Computed values

Q: What does RPBE//rev-vdW-DF2 give for the reaction CHCHCHCCHO* → CCHCHCCHO* + H* on Ir(111) (remark: not checked against measurements)?
A: The reaction energy (each species adsorbed separately) is 0.07 eV.

Task: estimate the r2SCAN+rVV10//rev-vdW-DF2 result for the surface reaction CCCCC(ads) → CCCC(ads) + C(ads) on Ru/Si-terminated, CsCl-structured RuSi(110) (remark: not checked against measurements; the surface itself rearranges).
Answer: reaction energy (each species adsorbed separately) 0.21 eV

Q: What does r2SCAN+rVV10 give for the etch step (*Ge)2GeF2 + H(g) → (*Ge)GeHF2 + *Ge• (H• breaking the Ge-Ge back bond; once the site has reacted with 1 F2) on Si$_{0.5}$Ge$_{0.5}$(100)-(2×1) surface, each dimer atom capped by one F (1.22 nm² slab cell) (remark: not checked against measurements; its electronic state is in doubt; one random arrangement of the alloy)?
A: The reaction energy (from the separated reactants to the product) is -1.40 eV.

Q: What does rev-vdW-DF2 give for the reaction cyclo[C(CH2CH3)CH2CH2CHCH]* → EtCpH* + H* on Ni/Si-terminated NiSi(111) (EtCpH: 1-ethylcyclopentadiene) (remark: not checked against measurements)?
A: The reaction energy (each species adsorbed separately) is 0.23 eV.

Task: estimate the HSE06-D3(BJ)//r2SCAN+rVV10 result for the etch step (*Ge)SiF3 → *GeF + SiF2(g) (SiF2 leaving; once the site has reacted with 2 F2; Ge in place of three of the site's Si neighbours) on Si(100)-(2×1) slab fully F-capped at the dimers, one F per dimer atom (1.18 nm² slab cell) (remark: r2SCAN+rVV10 missed its lab check on desorption).
Answer: reaction energy (to the separated products) 3.38 eV and desorption energy of the gaseous product 0.55 eV

Q: What does r2SCAN+rVV10//rev-vdW-DF2 give for the bond-breaking step that turns adsorbed Ti(NH$_3$)Cl$_2$ into adsorbed Ti(NH$_2$)Cl$_2$ plus hydrogen adatom on N/Ti-terminated TiN(100) (remark: this method puts whole depositions too far uphill)?
A: The reaction energy (each species adsorbed separately) is -0.46 eV.

Task: estimate the r2SCAN+rVV10//rev-vdW-DF2 result for the reaction SiBr3I* → SiBr3* + I* on Si-terminated NbSi2(10-12) (remark: not checked against measurements).
Answer: reaction energy (each species adsorbed separately) -1.57 eV

Task: estimate the rev-vdW-DF2 result for the reaction AlCpCl2* → AlCl2* + (Cp)* on Al/Sc-terminated Al3Sc(111) (remark: this method puts whole depositions too far uphill).
Answer: reaction energy (each species adsorbed separately) -0.66 eV